Simulation summary

With r²SCAN+rVV10, we obtain for the reaction Si-N + HBr → Si-Br + H-N of one molecule with one Si-N bond in non-crystalline SiOCN with 11 atom % H (represented by Si₄₀O₄₀N₁₈C₁₀H₁₄) (at one 1.69 Å bond picked for a low transition state, with the attacked Si bonded to 2 O and 2 N, and the leaving N to 1 H and 2 Si at angles of 117° and 135° to the bond, with the molecule beside it, before it reacts) (remark: the glass is a bond-switching model) a distance of the departing nitrogen atom from the attacked silicon atom of 1.69 Å, a Si–Br distance (attacked atom to the molecule's Br) of 4.04 Å, a r(Br_mol···H_transferred) of 1.44 Å and a d(N_leaving–H_transferred) of 4.01 Å.